Calculated properties

We ran HSE06 on a Cu substitutional on Ni in intermetallic ScMnNi4 [#216] (1 in 16) and found that its substitution energy is 0.38 eV.
When an Ag substitutional on Au in intermetallic MnPd9Au2 [#123] (1 in 4) is calculated with PBEsol, the substitution energy is 0.14 eV.
When a Mo substitutional on Cr in intermetallic CrAl5 [#15] (1 in 6) is calculated with MS-B86bl (remark: doubtful: it includes the strain energy of another functional's geometry), the substitution energy is -1.08 eV.
We ran SevenNet-0 (machine-learned potential) on a Li substitutional on Ni in D019 Ni3Sn (1 in 18) and found that its substitution energy is -0.34 eV.
We ran r2SCAN on an As substitutional on S (site 6 of 6) in TaSn4S6Se4 [#156] (1 in 18) (remark: doubtful: it includes the strain energy of another functional's geometry) and found that its substitution energy is 1.98 eV.
We ran r2SCAN on a Ga substitutional on Si in cobalt aluminum silicide (Co2AlSi2) [#164] (1 in 18) and found that its substitution energy is 0.59 eV.
We ran PET-OMAD-S+D3(BJ) (machine-learned potential) on an I substitutional on Br in vacancy-ordered double perovskite Cs2TeBr6 (1 in 24) and found that its substitution energy is 0.35 eV.
We ran PBEsol on Ta substituting for Nb (site 2 of 5) in Nb14MoIn [P4/mmm] (1 in 28) and found that its substitution energy is 0.01 eV.